Computed values

Formula  Space group  Method  DOS near E$_F$ (about ±0.2 eV) [states/eV per atom]
HfSi3C2Ge2  Cmm2  r²SCAN  0.225